Calculations on Sc_Cu in Cu3N (copper nitride) [Pm-3m, no. 221] (1 of 24 replaced) with r2SCAN (remark: doubtful: the moment doesn't fit the electron count, so bands are partly filled on this k-mesh) yield a calculated gap between the highest occupied and lowest unoccupied levels of 0.000 eV.
Calculations on CdSn7O8 [Amm2, no. 38] with r2SCAN+D3(BJ) yield a calculated gap between the highest occupied and lowest unoccupied levels of 0.165 eV.
Calculations on SnSi6 [Cm, no. 8] with vdW-DF2 yield a calculated gap between the highest occupied and lowest unoccupied levels of 0.105 eV.
Calculations on neutral S_In (site 2 of 2) in In2Ga2S3Se [R3m, no. 160] (supercell of 32 atoms) with r2SCAN50 yield a calculated gap between the highest occupied and lowest unoccupied levels of 3.383 eV, a net spin magnetisation per cell of 1 μ_B and a highest spin moment of any atom of 0.417 μ_B.
Calculations on Sc6GaN7 [C2/m, no. 12] with PBEsol yield a calculated gap between the highest occupied and lowest unoccupied levels of 0.159 eV.
Calculations on Cl_Te (3-fold site) in AsTe2 [C2/m, no. 12] (1 of 24 replaced) with optB88-vdW yield a calculated gap between the highest occupied and lowest unoccupied levels of 0.000 eV.
Calculations on Y6ScAlN8 [R-3m, no. 166] with PBEsol yield a calculated gap between the highest occupied and lowest unoccupied levels of 0.104 eV.
Calculations on Pd_Hf in cubic hafnium(IV) nitride (Pd doping level: 16.7%) with r2SCAN0 yield a calculated gap between the highest occupied and lowest unoccupied levels of 1.551 eV.
Calculations on neutral V_P in In2Ga4PSb5 [P3m1, no. 156] (supercell of 48 atoms) with LDA (remark: doubtful: the moment doesn't fit the electron count, so bands are partly filled on this k-mesh) yield a calculated gap between the highest occupied and lowest unoccupied levels of 0.000 eV.
Calculations on neutral V_Sb (site 3 of 3) in In6P2AsSb3 [Pm, no. 6] (supercell of 24 atoms) with PBEsol yield a calculated gap between the highest occupied and lowest unoccupied levels of 0.000 eV.
Calculations on Hg5SSeTe3 [Cm, no. 8] with PBEsol yield a calculated gap between the highest occupied and lowest unoccupied levels of 0.000 eV.
Calculations on neutral P_i in TaNbP2 [Pc, no. 7] (supercell of 32 atoms) with r2SCAN yield a calculated gap between the highest occupied and lowest unoccupied levels of 0.000 eV.
With LDA, we obtain for a neutral Ge vacancy (site 7 of 7) in Sn7Ge7Si2 [P3m1] (48-atom cell) a calculated gap between the highest occupied and lowest unoccupied levels of 0.000 eV.
Calculations on a neutral H vacancy in NaCaIrH6 [F-43m] (72-atom cell) with r2SCANh yield a calculated gap between the highest occupied and lowest unoccupied levels of 1.813 eV, a net spin magnetisation per cell of 1 μ_B and a highest spin moment of any atom of 0.129 μ_B.
With HSE06, we obtain for N_O in Rb2IrO2F4 [C2/m, no. 12] (1 of 8 replaced) a calculated gap between the highest occupied and lowest unoccupied levels of 1.756 eV, a net spin magnetisation per cell of 3 μ_B and a highest spin moment of any atom of 0.452 μ_B.
With PBEsol, we obtain for neutral V_Te in CoGeTe [Pbca, no. 61] (supercell of 24 atoms) a calculated gap between the highest occupied and lowest unoccupied levels of 0.000 eV.
With r2SCAN+D3(BJ), we obtain for Au substituting for Ta in Ta2VO6 [P42/mnm] (1 in 8) (remark: not the ground state) a calculated gap between the highest occupied and lowest unoccupied levels of 0.091 eV.
With PBE0, we obtain for neutral V_Br in NbOBrI2 [C2, no. 5] (supercell of 30 atoms) a calculated gap between the highest occupied and lowest unoccupied levels of 1.117 eV and a net spin magnetisation per cell of 1 μ_B.
With r2SCAN+rVV10, we obtain for Se substituting for As (7-fold site) in Zr2TiPd2Ni2As4 [P1] (1 in 12) a calculated gap between the highest occupied and lowest unoccupied levels of 0.000 eV.
Calculations on Ge_In (site 1 of 2) in CsInBr3 [R-3, no. 148] (1 of 6 replaced) with HISS yield a calculated gap between the highest occupied and lowest unoccupied levels of 0.000 eV and a highest spin moment of any atom of 0.169 μ_B.
Calculations on Sb substituting for Te (site 1 of 2) in W2S2SeTe [P3m1] (1 in 8) with HSE06 yield a calculated gap between the highest occupied and lowest unoccupied levels of 0.000 eV.
With r2SCAN, we obtain for Ge_Ti in spinel titanium disulfide (1 of 16 replaced) a calculated gap between the highest occupied and lowest unoccupied levels of 0.000 eV.
With r2SCANh, we obtain for a neutral Br vacancy (5-fold site) in Na2SnBr4 [Cmmm] (28-atom cell) a calculated gap between the highest occupied and lowest unoccupied levels of 1.745 eV, a net spin magnetisation per cell of 1 μ_B and a highest spin moment of any atom of 0.388 μ_B.
With PBEsol, we obtain for Mn_Al (13-fold site) in Fe3Al2Si3 [P-1, no. 2] (1 of 8 replaced) a calculated gap between the highest occupied and lowest unoccupied levels of 0.000 eV.
Calculations on P_O (site 3 of 3) in brownmillerite dicalcium aluminate (1 of 20 replaced) with evGW0@r2SCAN yield a calculated gap between the highest occupied and lowest unoccupied levels of 2.760 eV.
With r2SCAN, we obtain for Ge_Sn (site 2 of 2) in Sr9Sn3O2 [P-3m1, no. 164] (1 of 6 replaced) a calculated gap between the highest occupied and lowest unoccupied levels of 0.167 eV.
Calculations on Ge_Sn in In2SnTe [I-42d, no. 122] (1 of 8 replaced) with PBEsol yield a calculated gap between the highest occupied and lowest unoccupied levels of 0.000 eV.
Calculations on a neutral H interstitial in Sr4HfO6 [R-3c] (44-atom cell) with PBEsol0 yield a calculated gap between the highest occupied and lowest unoccupied levels of 0.000 eV.
Calculations on Sn_P in BaFe2P2O8 [R-3, no. 148] (Sn doping level: 25%) with r2SCAN+rVV10 (remark: doubtful: the run may have ended in a false, metastable or unconverged electronic or spin state) yield a calculated gap between the highest occupied and lowest unoccupied levels of 0.000 eV.
With OFR2, we obtain for neutral Te_Sn in Pb3SnSeTe3 [Pmm2, no. 25] (supercell of 32 atoms) a calculated gap between the highest occupied and lowest unoccupied levels of 0.000 eV.
Calculations on SbTe [P-3m1, no. 164] with HSE06+D3(BJ) yield a calculated gap between the highest occupied and lowest unoccupied levels of 0.035 eV.
Calculations on Co substituting for Mn in Rb2MnSe2 [Ibam] (1 in 6) with BEEF-vdW (remark: not the ground state) yield a calculated gap between the highest occupied and lowest unoccupied levels of 0.385 eV.